Simulation summary

According to r2SCAN on r2SCAN+rVV10 geometries, an O atom (bonded to O and Si of the surface) of adsorbed atomic O on α-quartz SiO2(0001) with a geminal silanol density of 9.7 nm⁻² (0.70 nm⁻² coverage) (remark: at best metastable, as a reacted form is lower; a bond of the surface opens) has a ground-state QTAIM charge of O of -0.82 e.

At the r2SCAN on r2SCAN+rVV10 geometries level, an O atom (bonded to Ru, and to Ga of the surface) of intact adsorbed RuO4 on bare amorphous InGaZnO4 (coverage 0.86 per nm²) (remark: one small patch, and a learned potential made the glass; less sure, as electrons probably drifted into a level that the hole pulls down) shows a net Bader charge of the core-ionized oxygen atom, core-hole charge included of -0.55 e and an extra electrons in the adsorbate's Bader volumes with the core hole relative to the ground state (overestimate of charge transfer) of 0.63.

At the r2SCAN on r2SCAN+rVV10 geometries level, a surface O atom (bonded to H and Hf, and to Sn of the adsorbate; donating an H bond to O; level with the adsorbate-free surface's top heavy atom) beside intact adsorbed Sn(NMe2)4 on OH-terminated amorphous HfO2 (6.7 OH nm⁻²) (0.84 nm⁻² coverage) (remark: one small patch, and a learned potential made the glass; at best metastable, as a reacted form is lower; a bond of the surface opens) shows a ground-state QTAIM charge of O of -1.33 e and a net Bader charge of the core-ionized oxygen atom, core-hole charge included of -0.82 e.

At the r2SCAN on r2SCAN+rVV10 geometries level, a surface O atom (bonded to H and 2 Al, and to Ti of the adsorbate; donating 2 H bonds to O; level with the adsorbate-free surface's top heavy atom; one of 3 alike) beside intact adsorbed TiBr4 on hydroxyl-terminated α-Al2O3(0001) at a bridging OH coverage of 15.3 nm⁻² (0.73 nm⁻² coverage) shows a ground-state QTAIM charge of O of -1.47 e, a net Bader charge of the core-ionized oxygen atom, core-hole charge included of -0.94 e and a range (max − min) of O 1s shifts over like atoms in the initial-state approximation of 0.34 eV.

At the r2SCAN on r2SCAN+rVV10 geometries level, a surface O atom (bonded to 4 La; 0.7 Å below the adsorbate-free surface's top heavy atom) beside reacted MeOH (split into CH3O (on La) and H (on La and O)) on clean hexagonal La2O3(0001) (0.83 nm⁻² coverage) (remark: other products may be lower; a little less sure, as it converged slowly) shows a net Bader charge of the core-ionized oxygen atom, core-hole charge included of -0.84 e.

According to r2SCAN on r2SCAN+rVV10 geometries, a surface O atom (bonded to 3 Zr, and to Mo of the adsorbate; 1.2 Å below the adsorbate-free surface's top heavy atom) beside the adsorbed product of the step MoO2Cl2 → MoO2Cl* + Cl* on bare monoclinic ZrO2(-111) (coverage 0.75 per nm²) (remark: the product may have lower forms) has a ground-state QTAIM charge of O of -1.31 e and a net Bader charge of the core-ionized oxygen atom, core-hole charge included of -0.83 e.

At the r2SCAN level, a missing Cu atom in cuprite (Cu2O) (charge -1, atom: O with 3 Cu at 1.81 to 1.82 Å, 1.6 Å from the defect) shows an O Bader charge q (ground state) of -1.04 e and a change in O Bader charge relative to the perfect crystal of 0.06 e.

According to r2SCAN, a complex of Si replacing Y and a native O interstitial in cubic Y2O3 (charge state -1, at the Y site coordinated by 6 O at 2.25–2.33 Å) has a Bader charge on a single O atom at 3.4 Å from the defect centre of -1.42 e, a mean Bader charge per atom for 2 O atoms lying 3.5 Å from the defect center of -1.44 e, a Bader charge on a single O atom at 3.6 Å from the defect centre of -1.44 e, a Bader charge on a single O atom at 3.7 Å from the defect centre of -1.44 e, a Bader charge on a single Y atom at 3.7 Å from the defect centre of 2.20 e and a Bader charge on a single O atom at 3.8 Å from the defect centre of -1.43 e.

According to r2SCAN, an O atom (bonded to 1 Al at 1.87 Å, 2 Hf at 2.06 to 2.15 Å and 1 W at 2.59 Å; bonded to the added Al; 1.7 Å into the monoclinic HfO2(010) from the electrode's outer plane) at Al on W's site (in the electrode's outer plane) in a stack of monoclinic HfO2(010) between W(110) electrodes with 5.6 more O per nm² (remark: one small model of the interface) has a ground-state QTAIM charge of O of -1.49 e and an electron gain on the core-hole atom in bands within about 1 eV of the Fermi level of -0.01.

At the r2SCAN on r2SCAN+rVV10 geometries level, a surface O atom (bonded to 4 Mg, and to Si of the adsorbate; 0.5 Å above the adsorbate-free surface's top heavy atom) beside intact adsorbed SiCl4 on bare MgO(100) surface (0.71 nm⁻² coverage) (remark: a bond of the surface opens) shows a ground-state QTAIM charge of O of -1.67 e and a net Bader charge of the core-ionized oxygen atom, core-hole charge included of -0.97 e.